{"formula": "hydroxylated monoclinic HfO2(001) surface (7.6 bridging OH/nm²)", "case": "F atom (bonded to Si; F-Si 1.59 Å; one of 2 alike) of intact adsorbed SiF4, adsorbed at an areal density of 0.95/nm²", "xc": "HSE06 ΔSCF on r2SCAN+rVV10 geometries", "remark": "its lab check passed, but had no case like this", "BE(F 1s) relative to E_vac of the surface prior to adsorption (single-line experimental calibration) [eV]": 691.24}